Relaxed structures from a DFT study of interstitial B at the coincidence interface of B20 CoSi(001) with N-terminated TiN(111)

They can include metastable forms and reference structures, such as a clean host or a free molecule. Learned potentials proposed many of the starting structures, and made any amorphous part.

A periodic cell (BCo72N60Si72Ti45), relaxed in r2SCAN with the first 54 atoms held:
250
Lattice="8.7644 0 0 -4.3822 13.1466 0 0.7467 -0.1852 22.2947" pbc="T T T"
Ti 0.09 1.75 17.892
Ti 5.977 6.956 17.897
Ti 0.124 12.297 17.925
Ti 6.015 1.684 18.019
Ti 1.597 4.384 18.033
Ti 4.493 4.379 17.973
Ti 3.064 6.923 18.027
Ti 3.074 1.722 18.06
Ti 7.395 4.309 18.058
Ti 0.034 7.047 18.051
Ti 1.582 9.596 18.06
Ti 4.477 9.56 18.067
Ti -1.312 9.662 18.142
Ti -2.784 12.291 18.069
Ti 3.059 12.15 18.187
N 5.948 5.239 18.941
N 3.077 0.031 19.008
N 5.958 -0.015 18.958
N 1.532 2.603 18.969
N 4.574 2.638 19.04
N 7.462 2.602 19.043
N 3.011 5.203 19.038
N 0.084 5.272 19.012
N 8.906 0.105 19.114
N 4.559 7.703 19.064
N -1.406 7.953 19.092
N 0.186 10.664 19.104
N 1.567 7.877 19.211
N 3.033 10.432 19.178
N -2.846 10.471 19.238
Co 2.188 0.262 20.638
Si 5.327 7.133 20.629
Co -2.133 9.058 20.647
Co 2.132 9.245 20.639
Co 6.234 0.248 20.744
Si 5.294 2.733 20.652
Si 1.304 2.799 20.677
Si 0.887 11.247 20.675
Si -0.209 4.94 20.756
Co 2.172 4.979 20.778
Co 6.237 5.01 20.767
Si 1.281 7.085 20.806
Si -3.098 11.272 20.809
Si 8.546 0.301 20.894
Co 7.627 2.656 21.034
Co 3.392 11.308 21.538
Si 4.17 0.264 21.617
Si -0.113 9.065 21.648
Si 4.188 4.735 21.657
Co -0.956 6.961 21.7
Si 4.215 9.076 21.666
Co 3.294 2.582 21.787
Co 3.347 6.999 21.851
Co -1.056 11.274 21.852
Co 0.279 1.769 0.295
Co 4.826 1.877 0.496
Si 5.757 4.086 0.526
Si 1.232 4.111 0.626
Co 0.411 6.209 0.623
Co 4.814 10.548 0.621
Co 0.454 10.613 0.63
Si 1.317 12.82 0.602
Si -3.142 12.871 0.625
Co 4.821 6.255 0.664
Si 5.693 8.438 0.668
Si 1.284 8.499 0.712
Si 7.018 1.874 1.266
Si -1.691 6.216 1.448
Si 2.679 1.846 1.472
Co -0.847 3.968 1.516
Co 3.585 4.007 1.531
Si 2.687 6.25 1.548
Si 2.662 10.675 1.462
Co -0.826 12.782 1.546
Co 3.538 12.781 1.51
Co -0.825 8.392 1.568
Co 3.562 8.424 1.591
Si -1.689 10.618 1.569
Co 5.74 0.555 2.748
Co 1.336 0.548 2.774
Si 0.465 2.661 2.774
Si 4.891 2.673 2.776
Co 1.341 4.915 2.781
Co 5.749 4.911 2.758
Co 1.351 9.338 2.837
Co 5.729 9.317 2.839
Si 0.488 7.073 2.858
Si 4.886 7.071 2.856
Si 0.489 11.47 2.866
Si 4.859 11.46 2.856
Si 7.862 0.5 3.619
Si -0.882 4.875 3.627
Si 3.504 4.877 3.636
Si 3.493 0.487 3.656
Co 2.611 2.718 3.659
Co 7.005 2.715 3.654
Co -1.751 7.126 3.707
Co 2.622 7.136 3.718
Si -0.883 9.266 3.707
Si 3.487 9.289 3.702
Co -1.754 11.499 3.746
Co 2.632 11.506 3.714
Co 0.445 1.807 4.923
Co 4.833 1.804 4.921
Si 1.306 4.066 4.971
Si 5.7 4.051 4.962
Co 0.436 6.221 4.973
Co 4.82 6.209 4.961
Co 0.428 10.606 5.017
Co 4.81 10.602 5.027
Si -3.082 12.815 5.029
Si 1.298 12.802 5.026
Si 1.306 8.467 5.063
Si 5.698 8.458 5.051
Si 2.692 1.839 5.786
Si 7.075 1.851 5.79
Co -0.834 4.019 5.835
Co 3.554 4.003 5.807
Si -1.681 6.275 5.82
Si 2.682 6.277 5.826
Co -0.825 8.424 5.937
Co 3.537 8.426 5.913
Si -1.682 10.649 5.926
Si 2.659 10.669 5.905
Co -0.828 12.743 5.926
Co 3.547 12.754 5.897
Co 1.38 0.534 7.14
Co 5.782 0.515 7.103
Si 0.518 2.704 7.077
Si 4.896 2.662 7.109
Co 5.778 4.917 7.068
Co 1.362 4.961 7.092
Si 4.877 7.077 7.153
Co 5.788 9.315 7.18
Co 1.352 9.369 7.185
Si 0.509 7.126 7.255
Si 4.883 11.476 7.264
Si 0.453 11.453 7.458
Co 2.648 2.693 7.936
Si 3.486 4.835 7.912
Co 7.049 2.777 7.991
Si -0.866 4.902 8.009
Co -1.75 7.076 8.027
Si 7.821 0.433 8.066
Si 3.539 0.509 8.054
Co 2.614 7.125 8.081
Si 3.435 9.22 8.089
Si -0.806 9.237 8.186
Co -1.735 11.469 8.299
Co 2.496 11.532 8.422
Co 0.394 1.881 9.101
Co 4.805 6.098 9.146
Co 5.081 1.781 9.203
Si 5.725 4.043 9.292
Si 1.337 4.098 9.267
Co 0.494 6.185 9.3
Co 4.763 10.534 9.254
Si 5.621 8.345 9.353
Si -3.012 12.988 9.418
Co 3.542 3.879 10.007
Co 0.329 10.448 9.974
Si 7.178 1.879 10.197
Si 2.759 5.997 10.239
Co -1.08 8.083 10.25
Si 1.329 12.828 10.156
Co -0.667 4.07 10.349
Co 3.622 8.123 10.263
Si 1.244 8.173 10.26
Si 2.767 10.326 10.35
Co 3.734 12.867 10.347
Co 3.465 0.239 10.358
Si 2.113 2.106 10.428
Si 6.768 5.958 10.406
Si -2.015 10.271 10.37
B 4.206 2.089 10.816
N 7.356 2.65 11.805
N 3 5.265 11.879
N 8.913 -0.046 12.015
N 1.596 2.512 12.047
N 0.036 5.173 11.95
N 6.012 5.394 11.977
N 1.544 7.852 12.005
N 4.467 7.922 11.991
N -2.735 10.482 11.963
N 0.136 10.519 11.985
N 1.577 13.004 11.96
N 2.998 -0.081 12.105
N 4.515 2.607 12.079
N -1.355 7.875 12.084
N 2.983 10.505 12.06
Ti 7.417 0.843 12.934
Ti 0.106 3.516 12.932
Ti 4.47 0.808 13.015
Ti 3.005 3.551 13.042
Ti 1.504 6.101 13.01
Ti 4.512 6.185 12.957
Ti 3.05 8.73 13.02
Ti 0.09 8.806 12.967
Ti 4.512 11.401 12.97
Ti 1.551 0.804 13.129
Ti 5.955 3.539 13.065
Ti -1.326 6.175 13.123
Ti 5.943 8.735 13.061
Ti -1.312 11.383 13.052
Ti 1.545 11.361 13.126
N 0.091 1.714 14.302
N 3.049 1.735 14.325
N 5.97 1.732 14.272
N 1.555 4.348 14.268
N 7.429 4.35 14.283
N 4.489 4.399 14.257
N 0.127 7.001 14.337
N 3.01 6.999 14.297
N 5.94 7.019 14.317
N -1.339 9.63 14.345
N 4.491 9.632 14.324
N -2.819 12.215 14.341
N 3.054 12.243 14.306
N 1.565 9.61 14.361
N 0.12 12.249 14.353
Ti 3.033 -0.014 15.532
Ti 5.995 0.018 15.495
Ti 1.581 2.598 15.506
Ti 4.508 2.609 15.502
Ti 7.423 2.621 15.467
Ti 0.113 5.206 15.538
Ti 3.044 5.253 15.474
Ti 5.947 5.264 15.489
Ti -1.328 7.908 15.54
Ti 1.564 7.882 15.546
Ti 4.473 7.87 15.54
Ti 8.862 -0.071 15.567
Ti -2.809 10.494 15.572
Ti 0.109 10.501 15.565
Ti 3.056 10.482 15.583
N 1.587 0.854 16.742
N 4.505 0.896 16.718
N 7.423 0.855 16.706
N 0.107 3.497 16.698
N 3.031 3.488 16.711
N 5.968 3.488 16.688
N -1.323 6.13 16.715
N 1.56 6.127 16.742
N 4.477 6.104 16.714
N 3.03 8.724 16.8
N 0.108 8.78 16.799
N 5.961 8.768 16.765
N -1.361 11.378 16.775
N 1.611 11.379 16.752
N 4.495 11.356 16.821

A periodic cell (BCo72N60Si72Ti45), relaxed in r2SCAN with the first 54 atoms held:
250
Lattice="8.7644 0 0 -4.3822 13.1466 0 0.7467 -0.1852 22.2947" pbc="T T T"
Ti 0.09 1.75 17.892
Ti 5.977 6.956 17.897
Ti 0.124 12.297 17.925
Ti 6.015 1.684 18.019
Ti 1.597 4.384 18.033
Ti 4.493 4.379 17.973
Ti 3.064 6.923 18.027
Ti 3.074 1.722 18.06
Ti 7.395 4.309 18.058
Ti 0.034 7.047 18.051
Ti 1.582 9.596 18.06
Ti 4.477 9.56 18.067
Ti -1.312 9.662 18.142
Ti -2.784 12.291 18.069
Ti 3.059 12.15 18.187
N 5.948 5.239 18.941
N 3.077 0.031 19.008
N 5.958 -0.015 18.958
N 1.532 2.603 18.969
N 4.574 2.638 19.04
N 7.462 2.602 19.043
N 3.011 5.203 19.038
N 0.084 5.272 19.012
N 8.906 0.105 19.114
N 4.559 7.703 19.064
N -1.406 7.953 19.092
N 0.186 10.664 19.104
N 1.567 7.877 19.211
N 3.033 10.432 19.178
N -2.846 10.471 19.238
Co 2.188 0.262 20.638
Si 5.327 7.133 20.629
Co -2.133 9.058 20.647
Co 2.132 9.245 20.639
Co 6.234 0.248 20.744
Si 5.294 2.733 20.652
Si 1.304 2.799 20.677
Si 0.887 11.247 20.675
Si -0.209 4.94 20.756
Co 2.172 4.979 20.778
Co 6.237 5.01 20.767
Si 1.281 7.085 20.806
Si -3.098 11.272 20.809
Si 8.546 0.301 20.894
Co 7.627 2.656 21.034
Co 3.392 11.308 21.538
Si 4.17 0.264 21.617
Si -0.113 9.065 21.648
Si 4.188 4.735 21.657
Co -0.956 6.961 21.7
Si 4.215 9.076 21.666
Co 3.294 2.582 21.787
Co 3.347 6.999 21.851
Co -1.056 11.274 21.852
Co 0.275 1.761 0.294
Co 4.821 1.868 0.499
Si 5.752 4.072 0.526
Si 1.225 4.098 0.628
Co 0.409 6.197 0.621
Co 4.813 10.541 0.62
Co 0.453 10.605 0.63
Si 1.312 12.812 0.603
Si -3.146 12.864 0.627
Co 4.819 6.244 0.663
Si 5.69 8.428 0.666
Si 1.28 8.489 0.71
Si 7.012 1.854 1.272
Si -1.696 6.193 1.444
Si 2.67 1.83 1.473
Co -0.852 3.942 1.517
Co 3.581 3.987 1.53
Si 2.682 6.229 1.545
Si 2.659 10.661 1.462
Co -0.83 12.768 1.547
Co 3.534 12.766 1.511
Co -0.827 8.373 1.564
Co 3.561 8.406 1.588
Si -1.692 10.602 1.566
Co 1.328 0.526 2.781
Co 5.731 0.533 2.755
Si 0.454 2.635 2.786
Si 4.878 2.645 2.786
Co 1.338 4.886 2.784
Co 5.742 4.881 2.76
Co 1.347 9.315 2.834
Co 5.726 9.294 2.834
Si 0.484 7.044 2.855
Si 4.881 7.044 2.852
Si 0.483 11.449 2.867
Si 4.852 11.439 2.855
Si 7.852 0.471 3.627
Si -0.892 4.838 3.627
Si 3.496 4.836 3.641
Si 3.482 0.458 3.663
Co 2.604 2.68 3.67
Co 6.994 2.678 3.667
Co -1.754 7.09 3.699
Co 2.619 7.099 3.715
Si -0.887 9.235 3.7
Si 3.482 9.258 3.694
Co -1.762 11.47 3.746
Co 2.623 11.482 3.717
Co 0.429 1.767 4.943
Co 4.811 1.764 4.942
Co 4.817 6.166 4.949
Si 1.295 4.015 4.974
Si 5.678 4 4.969
Co 0.436 6.175 4.965
Si 5.7 8.423 5.039
Co 0.428 10.568 5.011
Co 4.803 10.563 5.016
Si -3.096 12.778 5.035
Si 1.287 12.773 5.045
Si 1.304 8.426 5.051
Si 2.668 1.794 5.815
Si 7.044 1.797 5.806
Co 3.539 3.933 5.826
Co -0.844 3.962 5.826
Si -1.696 6.219 5.804
Si 2.69 6.22 5.817
Co -0.829 8.377 5.92
Co 3.542 8.384 5.894
Si -1.682 10.601 5.908
Si 2.651 10.619 5.891
Co -0.839 12.712 5.925
Co 3.521 12.712 5.908
Si 0.491 2.648 7.117
Co 1.382 4.884 7.089
Co 5.739 4.856 7.065
Si 4.894 7.043 7.133
Co 1.357 0.479 7.155
Co 5.728 0.466 7.158
Si 4.849 2.58 7.179
Si 0.521 7.078 7.208
Co 1.356 9.312 7.173
Co 5.797 9.27 7.175
Si 4.862 11.416 7.235
Si 0.453 11.392 7.424
Si -0.884 4.862 7.931
Co 2.656 2.649 8.039
Co 6.99 2.654 7.979
Si 3.469 4.766 7.954
Co -1.735 7.029 7.992
Co 2.642 7.07 8.033
Si 3.495 0.421 8.083
Si 7.795 0.387 8.08
Si 3.441 9.164 8.069
Si -0.799 9.152 8.222
Co -1.738 11.383 8.188
Co 2.469 11.488 8.45
Co 0.385 1.81 9.142
Co 4.773 6.064 9.115
Co 0.657 6.082 9.244
Co 4.768 10.478 9.231
Si 5.644 3.942 9.258
Si 1.362 3.971 9.325
Co 4.839 1.744 9.361
Si 5.714 8.324 9.394
Si -3.153 12.814 9.393
Co -0.831 3.983 9.975
Co 0.278 10.378 10.002
Si 1.23 12.809 10.126
Si 7.1 1.852 10.203
Si 2.8 5.985 10.236
Co 3.66 8.11 10.218
Si 2.336 1.833 10.345
Co -1.013 7.802 10.315
Si 1.307 8.117 10.316
Si 2.775 10.268 10.349
Co -1.09 12.822 10.264
Co 3.612 3.764 10.386
Si 6.504 5.816 10.44
Si -2.031 10.493 10.379
Co 3.633 12.853 10.39
B -0.226 5.713 10.849
N 7.387 2.664 11.802
N 1.618 2.5 11.905
N 4.479 2.717 11.903
N 3.025 5.267 11.861
N 1.587 13.028 11.91
N 8.915 -0.041 12.01
N 4.463 7.922 12.008
N -2.74 10.491 11.992
N 0.163 10.519 11.989
N 3.038 0.028 12.051
N 0.123 5.324 12.141
N 5.974 5.373 12.056
N -1.363 7.938 12.128
N 1.529 7.852 12.075
N 2.986 10.529 12.05
Ti 7.435 0.848 12.931
Ti 4.509 0.99 12.896
Ti 0.131 3.438 12.881
Ti 3.037 3.538 13.001
Ti 5.934 3.558 13.011
Ti 4.497 6.226 13.027
Ti 3.055 8.763 13.001
Ti 0.098 8.854 13.002
Ti 4.523 11.425 12.99
Ti -1.291 11.468 12.98
Ti 1.577 0.843 13.096
Ti -1.351 6.249 13.133
Ti 5.94 8.782 13.084
Ti 1.556 11.4 13.131
Ti 1.586 6.156 13.168
N 5.961 1.762 14.222
N 0.098 1.754 14.259
N 3.063 1.761 14.277
N 1.563 4.352 14.279
N 4.487 4.408 14.267
N 7.427 4.367 14.284
N 3.034 7.034 14.335
N 5.946 7.045 14.346
N 4.489 9.658 14.334
N -2.804 12.242 14.319
N 0.118 12.271 14.327
N 3.055 12.269 14.297
N 0.124 7.029 14.39
N 1.569 9.637 14.367
N -1.338 9.664 14.358
Ti 7.415 2.647 15.445
Ti 3.049 0.007 15.503
Ti 5.979 0.041 15.478
Ti 8.866 -0.033 15.544
Ti 1.582 2.637 15.479
Ti 4.506 2.621 15.482
Ti 3.045 5.248 15.507
Ti 5.949 5.27 15.5
Ti 0.106 5.218 15.555
Ti -1.334 7.925 15.562
Ti 1.577 7.909 15.575
Ti 4.465 7.888 15.554
Ti -2.802 10.525 15.571
Ti 0.104 10.512 15.567
Ti 3.054 10.514 15.582
N 1.591 0.866 16.729
N 4.506 0.907 16.712
N 7.423 0.872 16.692
N 0.106 3.501 16.692
N 3.032 3.491 16.712
N 5.971 3.496 16.682
N -1.326 6.132 16.72
N 4.482 6.11 16.724
N 1.61 11.397 16.748
N 1.56 6.132 16.752
N 3.031 8.745 16.812
N 0.106 8.795 16.805
N 5.966 8.793 16.773
N -1.359 11.401 16.767
N 4.497 11.382 16.815

A periodic cell (BCo72N60Si72Ti45), relaxed in r2SCAN with the first 54 atoms held:
250
Lattice="8.7644 0 0 -4.3822 13.1466 0 0.7467 -0.1852 22.2947" pbc="T T T"
Ti 0.09 1.75 17.892
Ti 5.977 6.956 17.897
Ti 0.124 12.297 17.925
Ti 6.015 1.684 18.019
Ti 1.597 4.384 18.033
Ti 4.493 4.379 17.973
Ti 3.064 6.923 18.027
Ti 3.074 1.722 18.06
Ti 7.395 4.309 18.058
Ti 0.034 7.047 18.051
Ti 1.582 9.596 18.06
Ti 4.477 9.56 18.067
Ti -1.312 9.662 18.142
Ti -2.784 12.291 18.069
Ti 3.059 12.15 18.187
N 5.948 5.239 18.941
N 3.077 0.031 19.008
N 5.958 -0.015 18.958
N 1.532 2.603 18.969
N 4.574 2.638 19.04
N 7.462 2.602 19.043
N 3.011 5.203 19.038
N 0.084 5.272 19.012
N 8.906 0.105 19.114
N 4.559 7.703 19.064
N -1.406 7.953 19.092
N 0.186 10.664 19.104
N 1.567 7.877 19.211
N 3.033 10.432 19.178
N -2.846 10.471 19.238
Co 2.188 0.262 20.638
Si 5.327 7.133 20.629
Co -2.133 9.058 20.647
Co 2.132 9.245 20.639
Co 6.234 0.248 20.744
Si 5.294 2.733 20.652
Si 1.304 2.799 20.677
Si 0.887 11.247 20.675
Si -0.209 4.94 20.756
Co 2.172 4.979 20.778
Co 6.237 5.01 20.767
Si 1.281 7.085 20.806
Si -3.098 11.272 20.809
Si 8.546 0.301 20.894
Co 7.627 2.656 21.034
Co 3.392 11.308 21.538
Si 4.17 0.264 21.617
Si -0.113 9.065 21.648
Si 4.188 4.735 21.657
Co -0.956 6.961 21.7
Si 4.215 9.076 21.666
Co 3.294 2.582 21.787
Co 3.347 6.999 21.851
Co -1.056 11.274 21.852
Co 0.279 1.772 0.3
Co 4.828 1.879 0.505
Si 5.762 4.085 0.535
Si 1.234 4.108 0.636
Co 0.418 6.209 0.63
Co 0.458 10.618 0.631
Co 4.815 10.553 0.623
Si 1.323 12.83 0.609
Si -3.137 12.88 0.633
Co 4.826 6.252 0.667
Si 5.697 8.441 0.666
Si 1.288 8.503 0.71
Si 7.022 1.882 1.28
Si 2.683 1.857 1.485
Co -0.841 3.965 1.537
Co 3.589 4.007 1.543
Si -1.686 6.212 1.451
Si 2.668 10.688 1.462
Co 3.542 12.797 1.524
Si 2.693 6.247 1.552
Co -0.817 8.394 1.569
Co 3.568 8.424 1.59
Si -1.68 10.63 1.569
Co -0.822 12.799 1.554
Co 1.341 0.568 2.791
Co 5.744 0.575 2.766
Si 0.473 2.673 2.813
Si 4.896 2.681 2.809
Co 1.356 4.911 2.802
Co 5.758 4.909 2.778
Co 1.362 9.349 2.83
Co 5.738 9.327 2.83
Si 0.503 7.072 2.859
Si 4.895 7.07 2.854
Si 0.501 11.491 2.864
Si 4.868 11.48 2.852
Si 7.868 0.525 3.642
Si -0.871 4.874 3.646
Si 3.507 0.513 3.678
Co 2.627 2.725 3.697
Co 7.01 2.724 3.694
Si 3.516 4.87 3.662
Co -1.736 7.126 3.701
Co 2.638 7.133 3.723
Si -0.868 9.282 3.695
Si 3.497 9.302 3.689
Co -1.746 11.528 3.74
Co 2.635 11.537 3.718
Co 0.446 1.824 4.978
Co 4.837 1.825 4.987
Si 5.7 4.048 5.009
Si 1.326 4.063 5.014
Co 0.47 6.213 4.978
Co 4.841 6.206 4.962
Si 1.331 8.48 5.041
Si 5.717 8.47 5.021
Co 0.45 10.63 5.002
Co 4.816 10.626 5.005
Si -3.072 12.841 5.043
Si 1.311 12.839 5.068
Si -1.663 6.264 5.798
Si 2.713 6.262 5.838
Si 2.705 1.868 5.857
Si 7.064 1.872 5.858
Co -0.823 4.013 5.863
Co 3.57 3.998 5.885
Co -0.791 8.439 5.904
Co 3.56 8.436 5.893
Si -1.653 10.676 5.887
Si 2.675 10.683 5.881
Co -0.812 12.786 5.947
Co 3.534 12.79 5.924
Co 1.413 4.937 7.148
Co 5.784 4.926 7.115
Si 4.905 7.096 7.128
Co 5.796 9.365 7.115
Co 1.391 0.55 7.166
Co 5.75 0.557 7.202
Si 0.532 2.713 7.157
Si 0.576 7.138 7.207
Co 1.378 9.387 7.157
Si 4.885 11.504 7.216
Si 4.885 2.672 7.282
Si 0.474 11.473 7.419
Co -1.691 7.103 7.945
Si 3.545 4.847 8.038
Si -0.818 4.892 7.983
Si 3.539 0.518 8.125
Si 7.836 0.468 8.094
Co 2.678 2.735 8.103
Co 7.032 2.799 8.105
Co 2.681 7.1 8.061
Si 3.439 9.241 8.059
Si -0.767 9.278 8.147
Co -1.721 11.47 8.178
Co 2.474 11.565 8.446
Co 0.422 1.886 9.18
Co 4.972 6.19 9.184
Si 5.705 8.544 9.209
Co 4.762 10.597 9.214
Co 0.552 6.209 9.273
Si 1.355 4.091 9.391
Si 5.787 4.134 9.416
Si -3.123 12.89 9.402
Co 4.866 1.851 9.518
B -1.541 6.097 9.629
Co 0.315 10.447 10.003
Si 1.248 12.84 10.133
Si 7.149 1.897 10.222
Si 2.803 6.071 10.212
Co -1.078 8.049 10.153
Co 3.698 8.171 10.158
Si 2.377 1.904 10.349
Si 1.3 8.187 10.301
Si 2.783 10.316 10.346
Co -1.069 12.864 10.282
Co 3.627 3.927 10.375
Co -0.732 4.27 10.39
Si -2.015 10.51 10.383
Co 3.657 12.895 10.377
Si 5.87 6.943 11.152
N 4.483 2.693 11.837
N 7.368 2.674 11.798
N 3.026 5.272 11.834
N 1.629 2.458 11.91
N 1.601 13.008 11.916
N 8.914 -0.058 12.015
N 0.05 5.176 11.963
N -1.485 7.799 12.027
N 1.517 7.848 12.044
N 4.545 7.832 11.986
N -2.733 10.46 12.003
N 0.154 10.484 11.992
N 3.033 -0.007 12.072
N 5.903 5.444 12.083
N 2.996 10.484 12.06
Ti 4.519 0.967 12.848
Ti 0.149 3.454 12.887
Ti 7.439 0.824 12.952
Ti 3.022 3.502 12.965
Ti 5.911 3.575 12.968
Ti 1.495 6.073 13.002
Ti 3.061 8.712 13.007
Ti 0.038 8.781 12.955
Ti -1.294 11.438 12.989
Ti 4.523 11.406 12.983
Ti 1.577 0.819 13.105
Ti 1.553 11.355 13.125
Ti -1.306 6.062 13.156
Ti 4.417 6.103 13.213
Ti 5.944 8.803 13.215
N 5.95 1.743 14.214
N 0.096 1.724 14.269
N 3.065 1.74 14.269
N 1.556 4.327 14.252
N 7.415 4.332 14.265
N 4.469 4.356 14.283
N 0.107 6.991 14.329
N 2.982 7.01 14.325
N -1.33 9.629 14.348
N 1.558 9.597 14.332
N 4.472 9.632 14.334
N -2.806 12.222 14.325
N 0.122 12.246 14.327
N 3.049 12.249 14.293
N 5.943 7.017 14.383
Ti 7.411 2.638 15.43
Ti 3.052 -0.014 15.504
Ti 5.978 0.008 15.482
Ti 1.571 2.602 15.483
Ti 4.497 2.626 15.458
Ti 0.105 5.201 15.539
Ti 3.006 5.232 15.5
Ti 5.944 5.26 15.516
Ti 1.567 7.868 15.534
Ti 0.088 10.477 15.549
Ti 8.86 -0.059 15.556
Ti -1.342 7.883 15.553
Ti 4.46 7.878 15.572
Ti -2.805 10.501 15.574
Ti 3.061 10.493 15.565
N 1.59 0.856 16.727
N 4.505 0.898 16.703
N 7.42 0.861 16.69
N 0.104 3.486 16.689
N 3.025 3.477 16.71
N 5.966 3.48 16.682
N -1.324 6.114 16.722
N 1.548 6.123 16.749
N 4.465 6.095 16.724
N 1.606 11.384 16.741
N 3.018 8.728 16.806
N 0.104 8.777 16.797
N 5.961 8.774 16.774
N -1.353 11.389 16.769
N 4.49 11.368 16.822
